DFT results

- MgZn3O4 in Amm2, +0.75% uniaxial strain along [001]: GGA-PBE energy relative to the unstrained cell 0.219 meV/atom, uniaxial stress, positive in tension 0.856 GPa